Computed values

| Compound | Symmetry | Theory | Result |
|---|---|---|---|
| Tl2Ni3PdSe6 | P-3m1 | r²SCAN | formation energy -0.40 eV atom⁻¹ |
| silver gold germanide Ag₂Au₅Ge₂ | P1̄ | r²SCAN | electronic density of states at the Fermi level N(EF) 0.21 per eV per atom |
| barium cobalt titanium oxide Ba₄CoTi₂O₁₀ | Cmce | r2SCAN+U | effective mass of electrons along the crystallographic a axis 7.6 m_0 |
| Mn3NpO6F2 | C2/m | r2SCAN+U | O 2p orbital occupancy per atom 4.7; VBM-referenced center of mass of the occupied O 2p partial DOS -3.90 eV; F 2p orbital occupancy per atom 5.7; VBM-referenced center of mass of the occupied F 2p partial DOS -4.45 eV |
| lithium zinc manganese oxide Li₄ZnMnO₆ | C2 | HSE06 | calculated minimum direct band gap 1.29 eV |
| CuTeSeCl | P2₁/c | r2SCAN+rVV10 | ratio of bulk modulus to shear modulus 1.86; P-wave velocity VP 2.81 km/s; transverse acoustic velocity 1.57 km/s; Debye velocity 1.75 km/s; θD 178 K; lower limit of lattice thermal conductivity 0.39 W/(m·K) |
| intermetallic MgHfPd₄Zn₂ | P4/mmm | r²SCAN | volume per atom 15.4 Å³ per atom |
| intermetallic Ti₂VRh₅ | Pbam | r²SCAN | ε2^inter(0.5 eV) 89; ε2^inter(0.75 eV) 49; ε2^inter(1 eV) 38; ε2^inter(1.25 eV) 36; ε2^inter(1.5 eV) 35; ε2^inter(2 eV) 32 |
| sodium silver technetium chloride NaAg₂TcCl₈ | P2/m | r2SCAN+rVV10 | ρλ along the worst axis 782 ×10⁻¹⁶ Ω m² |
| intermetallic Zr₂AgAl | Pmmm | r²SCAN | ε2^inter(0.5 eV) 49; ε2^inter(0.75 eV) 35; ε2^inter(1 eV) 29; ε2^inter(1.25 eV) 25; ε2^inter(1.5 eV) 21; ε2^inter(2 eV) 16 |
| intermetallic La₂IrPdAg | P4/nmm | r²SCAN | mean net atomic charge of La from Bader analysis 1.44 e; mean net atomic charge of Ir from Bader analysis -1.64 e; mean net atomic charge of Pd from Bader analysis -1.05 e; mean net atomic charge of Ag from Bader analysis -0.20 e |
| copper magnesium fluoride CuMgF₅ | C2/c | r²SCAN | valence-band separation Ev1 − Ev2 within the VBM spin channel 0.00 eV |
| Ca3CuIn3Si2 | P-62m | r²SCAN | orbital-resolved DOS at EF for Ca 3d (eV⁻¹ per Ca atom) 0.13; orbital-resolved DOS at EF for Cu 3d (eV⁻¹ per Cu atom) 0.073; orbital-resolved DOS at EF for In 5s (eV⁻¹ per In atom) 0.079; orbital-resolved DOS at EF for In 5p (eV⁻¹ per In atom) 0.16; orbital-resolved DOS at EF for Si 3p (eV⁻¹ per Si atom) 0.18 |
| Pa(SO₄)₂Br | P3̄m1 | r2SCAN shifted to the HSE06 gap+SOC | refractive index extrapolated to infinite wavelength 1.99; electronic dielectric constant 3.95; n(589 nm) 2.19; long-wavelength birefringence 0.270; Δn(589 nm) 0.512; direct absorption edge (α = 1 μm⁻¹) 2.36 eV |
| Ca2Cr(PO4)2·2H2O | P-1 | r2SCAN+SOC | magnetic anisotropy constant K 0.32 MJ/m³; E_MAE 0.39 meV per magnetic atom; anisotropy field 3.4 T; magnetic hardness parameter κ 2.64; upper limit of the energy product 12 kJ/m³; μ₀M_spin 0.24 T |
| intermetallic NiRh₄Cu | P4/mmm | r²SCAN | plasma frequency ωp 6.13 eV; square root of the mean-square Fermi velocity 3.80 ×10⁵ m/s; resistivity–mean free path product (ρλ) 5.53 ×10⁻¹⁶ Ω m²; min. plasma freq. 5.42 eV; highest plasma frequency ωp in any direction 6.45 eV; resistivity × MFP along the best axis 4.99 ×10⁻¹⁶ Ω m² |